{"compound": "CCHC(a) → CHC(a) + C(a) on Rh(111) precovered with 4.0 × 10¹⁴ C atoms/cm²", "system": "cell cross-section 1.01 nm^2", "method": "RPBE//rev-vdW-DF2", "remark": "not checked against measurements; the layer rearranges into a higher form than its reference, and a lower one may exist", "reaction energy (each species adsorbed separately) [eV]": 0.65}